DFT results

Calculations on Sc$_2$C$_3$N$_6$ in C2/m, #12 with PBEsol yield an incompressibility of 125 GPa.
Calculations on Ba$_4$CoCuAg$_2$N$_2$ in I4/mmm, #139 with PBEsol yield an incompressibility of 58 GPa.
With HSE06, we obtain for CaMg2Ag3 in P4/mmm an incompressibility of 51 GPa.
Calculations on FeCo$_4$Ga$_3$ in P4/mmm, #123 with PBEsol yield an incompressibility of 203 GPa.
With MACE-MPA-0 (machine-learned potential), we obtain for SrPd$_2$Sn$_2$ in C2/m, #12 an incompressibility of 55 GPa.
With PET-MAD-S 1.6 (machine-learned potential), we obtain for ZnPdAu$_6$ in I4/mmm, #139 an incompressibility of 120 GPa.
With PBEsol, we obtain for TiZnGa in P$\bar{6}$m2, #187 an incompressibility of 125 GPa.
With MACE-MPA-0 (machine-learned potential), we obtain for MgZr$_3$P in Pm$\bar{3}$m, #221 an incompressibility of 87 GPa.
With SevenNet-0 (machine-learned potential), we obtain for ZrHf$_2$NbN$_4$ in P4/mmm, #123 an incompressibility of 287 GPa.
With SevenNet-0 (machine-learned potential), we obtain for ReAlSn in I4mm an incompressibility of 114 GPa.
Calculations on Rb2Li2Cd2SeS3 in C2 with PBEsol yield an incompressibility of 26 GPa.
With MACE-MPA-0 (machine-learned potential), we obtain for Cd$_3$HgS$_3$Se in Amm2, #38 an incompressibility of 47 GPa.
With r²SCAN, we obtain for Mg$_2$Cd$_4$SeS$_3$Te$_2$ in P1, #1 an incompressibility of 50 GPa.
With PBEsol, we obtain for Ir3SnPb2 in R32 an incompressibility of 153 GPa.
With MACE-MPA-0 (machine-learned potential), we obtain for ZrTi2N3 in R32 an incompressibility of 252 GPa.
With PET-OMat-S (machine-learned potential), we obtain for La₂RuPtSi₆ in No. 38 an incompressibility of 113 GPa.
Calculations on Ni$_2$AgSn in Cmcm, #63 with MACE-MPA-0 (machine-learned potential) yield an incompressibility of 118 GPa.
Calculations on AgBGeO$_4$ in I$\bar{4}$, #82 with MACE-MPA-0+D3(BJ) (machine-learned potential) yield an incompressibility of 115 GPa.
With PBEsol, we obtain for IrCu$_2$Zn in I4/mmm, #139 an incompressibility of 198 GPa.
Calculations on Hf2GaN in P63/mmc with PET-OMat-S (machine-learned potential) yield an incompressibility of 154 GPa.
With PBEsol, we obtain for In$_3$Al$_2$PSb$_4$ in R3m, #160 an incompressibility of 50 GPa.
With PET-MAD-S 1.6 (machine-learned potential), we obtain for Ta$_3$In in P4/mmm, #123 an incompressibility of 143 GPa.
Calculations on Y$_3$Cu$_2$PdIn$_3$ in P$\bar{6}$2m, #189 with HSE06 yield an incompressibility of 82 GPa.
Calculations on Mg$_2$Cd$_2$Se$_3$Te in Cm, #8 with PET-OMAD-S (machine-learned potential) yield an incompressibility of 55 GPa.
With HSE06, we obtain for YCoNiB$_2$ in I$\bar{4}$m2, #119 an incompressibility of 154 GPa.
Calculations on Ti$_2$Ni$_2$GeSi in P4mm, #99 with MACE-MPA-0 (machine-learned potential) yield an incompressibility of 156 GPa.
With HSE06, we obtain for Ti$_2$ZrC in P6$_3$/mmc, #194 an incompressibility of 135 GPa.
With PBEsol, we obtain for LaTaN$_2$Te in P4mm, #99 an incompressibility of 109 GPa.
With SevenNet-l3i5 (machine-learned potential), we obtain for CdGeIn$_4$O$_8$ in R3m, #160 an incompressibility of 110 GPa.
With PET-OMAD-S (machine-learned potential), we obtain for LaV$_2$Si$_2$C in P4/mmm, #123 an incompressibility of 143 GPa.
With SevenNet-l3i5 (machine-learned potential), we obtain for Ta2NbB4 in Immm an incompressibility of 279 GPa.
Calculations on Fr$_2$MoCuI$_6$ in Fm$\bar{3}$m, #225 with PBEsol (remark: not the ground state) yield an incompressibility of 28 GPa.